vdW-DF3-opt2 predicts that Rb₂Zn₂O₃ (P2₁/c) has a volume of 15.9 A^3/atom.
r2SCAN+rVV10 gives β-Ti3Au (Pm-3n) a density of 8.67 g/cm3, a ΔE vs. competing phases of -116 meV/atom, a cohesive energy of 5.03 eV per atom and a N(E_F) of 0.84 per eV per atom.
PBEsol gives Pd₅InAl₂ (I4/mmm) a calculated energy gap of 0.00 eV.
AMSET without the carriers' screening of phonons (r2SCAN's bands fitted to HSE06's, with spin-orbit coupling) predicts that gamma-GeTe (Pnma) has an n-type Seebeck coefficient S (10¹⁹ cm⁻³, 600 K, AMSET) of -282 uV/K and an intrinsic electron–polar-phonon scattering rate at 600 K of 36.2 per ps.
r²SCAN predicts that the (100) surface of Zr4C2O (C2/m) has a work function φ of 4.42 eV.
r²SCAN gives Mo₅Mn (P4/mmm) a shear elastic modulus of 102 GPa and a Young's modulus (Y) of 266 GPa.
r²SCAN gives chalcopyrite MgSnAs₂ an electron effective mass in the lightest direction of 0.10 m_e, a maximum directional electron effective mass of 0.10 m_e, a splitting between the lowest and next conduction bands at the conduction band minimum of 0.83 eV, a smallest splitting between the lowest and next conduction bands near the conduction band minimum of 0.76 eV, an energy of the lowest opposite-spin conduction state above the conduction band minimum of 0.00 eV and a m_h* along the lightest direction of 0.44 m_e.
a fit to the RPA's screening (on r2SCAN's bands) gives ZnBeO₂ (I4̄2d) a screening parameter μ of 1.49 Å⁻¹.